DFT results

Q: What does r2SCAN meta-GGA give for AgMoSbO<sub>6</sub> (P-31c)?
A: The average net Bader charge per Ag atom is 0.85 e, the average net Bader charge per Mo atom is 2.83 e, the average net Bader charge per Sb atom is 3.06 e and the average net Bader charge per O atom is -1.12 e.

Q: What does r2SCAN meta-GGA give for LaZnAl2 (Pnma)?
A: The average net Bader charge per La atom is 1.39 e, the average net Bader charge per Zn atom is -1.52 e and the average net Bader charge per Al atom is 0.06 e.

Task: estimate the r2SCAN+rVV10 result for Ca<sub>2</sub>P<sub>2</sub>Se<sub>6</sub> (R-3).
Answer: average net Bader charge per Ca atom 1.49 e, average net Bader charge per P atom 0.43 e and average net Bader charge per Se atom -0.64 e

Q: What does r2SCAN meta-GGA give for SrPdGaSi2 (I-4m2)?
A: The average net Bader charge per Sr atom is 1.35 e, the average net Bader charge per Pd atom is -0.78 e, the average net Bader charge per Ga atom is 0.15 e and the average net Bader charge per Si atom is -0.36 e.

Q: What does r2SCAN meta-GGA give for ZrRhPt<sub>6</sub> (P4/mmm)?
A: The average net Bader charge per Zr atom is 1.95 e, the average net Bader charge per Rh atom is 0.27 e and the average net Bader charge per Pt atom is -0.37 e.

Q: What does r2SCAN meta-GGA give for Nb<sub>4</sub>Fe<sub>4</sub>Si<sub>7</sub> (I4/mmm)?
A: The average net Bader charge per Nb atom is 1.01 e, the average net Bader charge per Fe atom is -0.33 e and the average net Bader charge per Si atom is -0.39 e.

Q: What does r2SCAN meta-GGA give for NaGdP<sub>4</sub>O<sub>12</sub> (P2<sub>1</sub>/c)?
A: The average net Bader charge per Na atom is 0.91 e, the average net Bader charge per Gd atom is 2.36 e, the average net Bader charge per P atom is 3.88 e and the average net Bader charge per O atom is -1.57 e.

Q: What does r2SCAN+U give for Cs<sub>4</sub>Pu<sub>3</sub>O<sub>10</sub> (P-1)?
A: The average net Bader charge per Cs atom is 0.84 e, the average net Bader charge per Pu atom is 2.58 e and the average net Bader charge per O atom is -1.11 e.

Task: estimate the r2SCAN meta-GGA result for LaAuZnGe<sub>2</sub> (I-4m2).
Answer: average net Bader charge per La atom 1.56 e, average net Bader charge per Au atom -0.88 e, average net Bader charge per Zn atom 0.20 e and average net Bader charge per Ge atom -0.44 e

Task: estimate the r2SCAN+rVV10 result for Cs<sub>2</sub>U<sub>2</sub>TiS<sub>6</sub> (C2/m).
Answer: average net Bader charge per Cs atom 0.81 e, average net Bader charge per U atom 2.02 e, average net Bader charge per Ti atom 1.69 e and average net Bader charge per S atom -1.22 e

Task: estimate the r2SCAN+U result for RbNaNpF<sub>6</sub> (P-31c).
Answer: average net Bader charge per Rb atom 0.93 e, average net Bader charge per Na atom 0.91 e, average net Bader charge per Np atom 2.77 e and average net Bader charge per F atom -0.77 e

Task: estimate the r2SCAN meta-GGA result for Nb<sub>9</sub>Co<sub>4</sub>Ge (I4/mcm).
Answer: average net Bader charge per Nb atom 0.52 e, average net Bader charge per Co atom -0.90 e and average net Bader charge per Ge atom -1.10 e

Q: What does r2SCAN meta-GGA give for MnCu<sub>6</sub>Zn (C2/m)?
A: The average net Bader charge per Mn atom is 0.68 e, the average net Bader charge per Cu atom is -0.15 e and the average net Bader charge per Zn atom is 0.23 e.

Q: What does r2SCAN meta-GGA give for ErFeC<sub>2</sub> (Amm2)?
A: The average net Bader charge per Er atom is 1.79 e, the average net Bader charge per Fe atom is 0.40 e and the average net Bader charge per C atom is -1.10 e.

Task: estimate the r2SCAN meta-GGA result for ScZrAs<sub>2</sub> (I4<sub>1</sub>/amd).
Answer: average net Bader charge per Sc atom 1.64 e, average net Bader charge per Zr atom 1.73 e and average net Bader charge per As atom -1.68 e

Task: estimate the r2SCAN meta-GGA result for Fe3GeC (C2/c).
Answer: average net Bader charge per Fe atom 0.57 e, average net Bader charge per Ge atom -0.30 e and average net Bader charge per C atom -1.40 e

Q: What does r2SCAN meta-GGA give for ScRh6SiP3 (P-6)?
A: The average net Bader charge per Sc atom is 1.71 e, the average net Bader charge per Rh atom is -0.32 e, the average net Bader charge per Si atom is 0.78 e and the average net Bader charge per P atom is -0.18 e.

Task: estimate the r2SCAN meta-GGA result for CoNi<sub>2</sub> (I4<sub>1</sub>/amd).
Answer: average net Bader charge per Co atom 0.18 e and average net Bader charge per Ni atom -0.09 e

Task: estimate the r2SCAN meta-GGA result for AgCr<sub>2</sub>S<sub>4</sub> (C2/m).
Answer: average net Bader charge per Ag atom 0.58 e, average net Bader charge per Cr atom 1.40 e and average net Bader charge per S atom -0.84 e

Task: estimate the r2SCAN meta-GGA result for V<sub>4</sub>Si<sub>2</sub>N (Pbam).
Answer: average net Bader charge per V atom 0.93 e, average net Bader charge per Si atom -0.99 e and average net Bader charge per N atom -1.74 e

Task: estimate the r2SCAN meta-GGA result for ordered Ta<sub>0.5</sub>Nb<sub>0.5</sub>O<sub>2</sub> (P2/c).
Answer: average net Bader charge per Ta atom 2.97 e, average net Bader charge per Nb atom 2.11 e and average net Bader charge per O atom -1.27 e

Task: estimate the r2SCAN+rVV10 result for C<sub>16</sub>H<sub>10</sub>F<sub>4</sub>O<sub>2</sub>S<sub>2</sub> (C2/c).
Answer: average net Bader charge per C atom 0.23 e, average net Bader charge per H atom 0.09 e, average net Bader charge per O atom -1.18 e, average net Bader charge per S atom 0.30 e and average net Bader charge per F atom -0.68 e

Task: estimate the r2SCAN meta-GGA result for Ti<sub>6</sub>GaSb (Pm-3).
Answer: average net Bader charge per Ti atom 0.59 e, average net Bader charge per Ga atom -1.71 e and average net Bader charge per Sb atom -1.82 e

Task: estimate the r2SCAN+rVV10 result for Ra<sub>6</sub>Po<sub>5</sub> (C2/m).
Answer: average net Bader charge per Ra atom 1.29 e and average net Bader charge per Po atom -1.44 e